## Fe4Ta2O9 (iron tantalum oxide) (Cc)
r²SCAN+U results
cell volume per atom: 11.3 Å3/atom

## Sr2AgZn6Al (C2/m)
r²SCAN results
ρλ product along the least favorable axis: 35.9 ×10⁻¹⁶ Ω m²